First-principles data

r2SCAN+rVV10 on rev-vdW-DF2 geometries gives an ordered monolayer of the amine C10H6F17N (R-NH2 → RNH2*, R = 1H,1H,2H,2H-perfluorodecyl) on bare α-Al2O3(0001) (3.41 molecules per nm², 2 per cell) (remark: not checked against measurements) a reaction energy per molecule relative to the uncoated surface and gas-phase molecules (negative = favorable) of -2.66 eV. BEEF-vdW on rev-vdW-DF2 geometries predicts that an ordered monolayer of the carboxylic acid C11H5F17O2 (R-COOH → RCOO* + ½ H2, R = 1H,1H,2H,2H-perfluorodecyl) on clean W(110) (coverage 2.36 molecules nm⁻², 1 per surface cell) (remark: not checked against measurements) has a reaction energy per molecule relative to the uncoated surface and gas-phase molecules (negative = favorable) of -2.67 eV and a WF of the uncoated surface of 5.05 eV. optB88-vdW on rev-vdW-DF2 geometries predicts that an ordered monolayer of the thiol C11H24S (R-SH → RS* + ½ H2, R = undecyl) on clean Mo(110) (coverage 3.58 molecules nm⁻², 1 per surface cell) (remark: not checked against measurements) has a reaction energy per molecule relative to the uncoated surface and gas-phase molecules (negative = favorable) of -3.65 eV. rev-vdW-DF2 gives an ordered monolayer of the phosphonic acid C11H25O4P (R-PO(OH)2 → RPO3H* + H*, R = 11-hydroxyundecyl, H* on a surface anion) on bare Cu2O(111) (3.23 molecules per nm², 1 per cell) (remark: not checked against measurements; a non-stoichiometric surface may be more stable; includes a rearrangement of the surface) a reaction energy per molecule relative to the uncoated surface and gas-phase molecules (negative = favorable) of -3.02 eV and a ΔE_rxn per unit area (vs uncoated surface + gas, negative if exothermic) of -9.7 eV/nm². optB88-vdW on rev-vdW-DF2 geometries predicts that an ordered monolayer of the aminosilane C22H49NSi (O-H* + R-SiMe2(NMe2) → O-SiMe2R* + HNMe2, R = octadecyl) on α-quartz SiO2(0001) with 9.7 geminal silanols per nm² (1.95 molecules per nm², 2 per cell) (remark: not checked against measurements) has a reaction energy per molecule relative to the uncoated surface and gas-phase molecules (negative = favorable) of -2.52 eV. r2SCAN+rVV10 on rev-vdW-DF2 geometries predicts that an ordered monolayer of the carboxylic acid C11H5F17O2 (R-COOH → RCOO* + H*, R = 1H,1H,2H,2H-perfluorodecyl, H* on a surface anion) on WO3(001) (monoclinic, clean surface) (coverage 1.84 molecules nm⁻², 1 per surface cell) (remark: not checked against measurements; protons moved, so the layer isn't quite the equation's product) has a reaction energy per molecule relative to the uncoated surface and gas-phase molecules (negative = favorable) of -2.22 eV. r2SCAN+rVV10 on rev-vdW-DF2 geometries predicts that an ordered monolayer of the thiol C6H6S (R-SH → RS* + ½ H2, R = phenyl) on clean Ru(0001) (coverage 3.97 molecules nm⁻², 2 per surface cell) (remark: not checked against measurements) has a reaction energy per molecule relative to the uncoated surface and gas-phase molecules (negative = favorable) of -2.65 eV and a WF of the uncoated surface of 5.18 eV. BEEF-vdW on rev-vdW-DF2 geometries gives an ordered monolayer of the sulfonic acid C18H38O3S (R-SO3H → RSO3* + ½ H2, R = octadecyl) on bare Cu(100) (5.26 molecules per nm², 2 per cell) (remark: not checked against measurements) a reaction energy per molecule relative to the uncoated surface and gas-phase molecules (negative = favorable) of -1.84 eV and a WF of the uncoated surface of 4.74 eV. rev-vdW-DF2 predicts that an ordered monolayer of the amine C12H27N (R-NH2 → RNH2*, R = dodecyl) on bare anatase TiO2(101) (5.17 molecules per nm², 2 per cell) (remark: not checked against measurements) has a reaction energy per molecule relative to the uncoated surface and gas-phase molecules (negative = favorable) of -2.01 eV and a ΔE_rxn per unit area (vs uncoated surface + gas, negative if exothermic) of -10.4 eV/nm². optB88-vdW on rev-vdW-DF2 geometries gives an ordered monolayer of the thiol C11H25NS (R-SH → RS* + H*, R = 11-aminoundecyl, H* on a surface anion) on HfO2(-111) (monoclinic, clean surface) (coverage 2.29 molecules nm⁻², 1 per surface cell) (remark: not checked against measurements) a reaction energy per molecule relative to the uncoated surface and gas-phase molecules (negative = favorable) of -2.91 eV. optB88-vdW on rev-vdW-DF2 geometries predicts that an ordered monolayer of the amine C8H19N (R-NH2 → RNH2*, R = octyl) on clean Co(0001) (coverage 3.81 molecules nm⁻², 1 per surface cell) (remark: not checked against measurements) has a reaction energy per molecule relative to the uncoated surface and gas-phase molecules (negative = favorable) of -1.69 eV. optB88-vdW on rev-vdW-DF2 geometries predicts that an ordered monolayer of the silanetriol C12H12O3Si (O-H* + R-Si(OH)3 → O-Si(OH)2R* + H2O, R = biphenyl-4-yl) on β-Si3N4(0001) with 6.0 OH and 6.0 NH per nm² (4 molecules per nm², 2 per cell) (remark: not checked against measurements; the silanes aren't cross-linked) has a reaction energy per molecule relative to the uncoated surface and gas-phase molecules (negative = favorable) of -1.28 eV.